First-principles data

## adsorbed Co(CH$_2$CHCH$_2$)(CO)$_3$ splitting into adsorbed Co(CO)$_3$ and adsorbed CH$_2$CHCH$_2$ on the Si-terminated (111) facet of CoSi$_2$, precovered with 5.4 CH$_3$ nm⁻², in-plane cell area 1.49 nm²
harmonic transition-state theory on optB88-vdW//rev-vdW-DF2 results
remark: the same calculation in rev-vdW-DF2 missed its lab check on clean surfaces' barriers; the barrier may be far too high, as the path may not begin at the reactant's lowest pose; the surface itself rearranges; a lower path may have been missed; may be too fast, as any rise to the separated fragments isn't counted
log10 of the reaction probability per collision from the gas (300 °C, if the layer doesn't block it): -5.2

## dissociation of Ru(acac)3* into Ru(acac)2* and acac* on Ru(10$\bar{1}$5) with 5.9 preadsorbed Al atoms per nm², 1.69 nm² cell, acac: acetylacetonate
harmonic transition-state theory on RPBE//rev-vdW-DF2 results
remark: a lower path, on which other bonds change too, may exist; may be too fast, as any rise to the separated fragments isn't counted
log10 of the reaction probability per collision from the gas (300 °C): -25.8

## the reaction Mo(C6H6)2* → Mo(C6H6)* + C6H6* on Mo(110) precovered with 11.4 O per nm², 1.75 nm² cell
harmonic transition-state theory on rev-vdW-DF2 results
remark: this method missed its lab check on clean surfaces' barriers; the layer has a lower arrangement that the search missed; the path may rise further; only an estimate, as no saddle converged
log10 of the reaction probability per collision from the gas (300 °C, if the layer doesn't block it): 0.0

## CO release from adsorbed Ir(acac)(CO)$_2$, leaving Ir(acac)(CO)* and CO*, over Ir(211) at a precoverage of 7.7 NH per nm², 1.82 nm² cell, acac: acetylacetonate
harmonic transition-state theory on optB88-vdW//rev-vdW-DF2 results
remark: the same calculation in rev-vdW-DF2 missed its lab check on clean surfaces' barriers; the barrier may be far too high, as the path may not begin at the reactant's lowest pose; the surface itself rearranges; the layer rearranges into a higher form than its reference, and a lower one may exist; may be too fast, as any rise to the separated fragments isn't counted
log10 of the reaction probability per collision from the gas (300 °C, if the layer doesn't block it): 0.0

## dissociation of adsorbed RuH$_2$(PF$_3$)$_4$ into adsorbed RuH$_2$(PF$_3$)$_3$ and PF$_3$ on the Al-terminated RuAl(100) surface
harmonic transition-state theory on r2SCAN+rVV10//rev-vdW-DF2 results
remark: the same calculation in rev-vdW-DF2 missed its lab check on barriers; only an estimate, as no saddle converged
log10 of the reaction probability per collision from the gas (300 °C): -1.0

## reaction HI* → H* + I* on Rh(111) precovered with 1.9 (MeCp) per nm², in-plane cell area 1.57 nm²
harmonic transition-state theory on RPBE//rev-vdW-DF2 results
remark: any barrier to entering the layer is left out; the saddle is mainly another motion than the bond's breaking
log10 of the reaction probability per collision from the gas (300 °C, if the layer doesn't block it): -3.6

## Si$_3$H$_8$* → SiH$_3$SiH$_2$SiH$_2$* + H* reaction on dmap-precovered (1.9 dmap/nm²) NiSi(111) with Ni/Si termination, 1.54 nm² cell, dmap: 1-dimethylamino-2-propoxide
harmonic transition-state theory on r2SCAN+rVV10//rev-vdW-DF2 results
remark: the same calculation in rev-vdW-DF2 missed its lab check on clean surfaces' barriers; the layer has a lower arrangement that the search missed; getting through the layer probably has a higher barrier; no saddle, as the path falls straight to the products
log10 of the reaction probability per collision from the gas (300 °C, if the layer doesn't block it): -0.3

## reaction SiH3N(CH3)2* → N(CH3)2* + SiH3* on Si-terminated PtSi(011) (axes b < a < c) precovered with 6.3 Cl per nm², in-plane cell area 1.58 nm²
harmonic transition-state theory on RPBE//rev-vdW-DF2 results
remark: the surface itself rearranges; may be too fast, as any rise to the separated fragments isn't counted
log10 of the reaction probability per collision from the gas (300 °C, if the layer doesn't block it): -30.0